crystal  symmetry  case  functional  remark  result
ordered PbZr₀.₅Ti₀.₅O₃  R3m  substitutional Ni impurity at the Ti site (NiTi)  DFT (r2SCAN)  -  nearest-neighbor Ni-O distance (charge state -2) 2.04 angstrom; Ni displacement from the ideal lattice site, charge state -2 0.08 angstrom; nearest-neighbor Ni-O distance (charge state -4) 1.82 angstrom; Ni displacement from the ideal lattice site, charge state -4 1.19 angstrom
zinc orthostannate  P4₁22  substitutional Ni impurity at the Sn site (NiSn)  DFT (r2SCAN)  this charge state isn't settled  nearest-neighbor Ni-O distance (charge state +2) 1.87 angstrom; Ni displacement from the ideal lattice site, charge state +2 0.21 angstrom